1. BaAgCuSiTe4 (No. 144): DFT (r2SCAN) magnetic moment 0.00 μB per atom
2. Zr7MnCo12ZnInSn6 (No. 44): DFT (r2SCAN) (remark: the magnetic order is undecided) magnetic moment 0.00 μB per atom
3. CsAg3S2 (No. 164), temperature: 900, bands: hse06, carriers: holes, doping: 19: r2SCAN's bands fitted to HSE06's (with spin-orbit coupling) band gap of the bands used, in HSE06 with spin-orbit coupling 2.99 eV
4. Pd3S (No. 63): DFT (LDA) shear modulus 50 GPa, Young's modulus 136 GPa
5. MgGa2SnN4 (I-42m), (112) surface: DFT (r2SCAN) (remark: may be polar) surface energy 2.05 J/m²
6. monoclinic Mg2B2O5: DFT (r2SCAN) bulk modulus 128 GPa
7. Sc4Rh3Ir (Im-3m), spin-orbit: if heavy: the Boltzmann equation for a metal (on r2SCAN's electron-phonon coupling, with PBEsol's spin-orbit correction) phonon-limited resistivity at 300 K 4.87 μΩ cm, phonon-limited resistivity at 300 K along the best direction in r2SCAN, with any correction for spin-orbit coupling 4.87 μΩ cm, ratio of the highest to the lowest resistivity by direction in r2SCAN, with any correction for spin-orbit coupling 1.00, mean free path of electrons at 300 K in r2SCAN, with any correction for spin-orbit coupling 48.2 nm, Drude lifetime of the electrons at 300 K in r2SCAN, with any correction for spin-orbit coupling 71.3 fs, resistivity at 300 K of a square wire 8 nm wide in r2SCAN, with any correction for spin-orbit coupling 33.6 μΩ cm
8. LiTiZn2 (Fm-3m), (111) surface: DFT-PBEsol surface energy 1.56 J/m²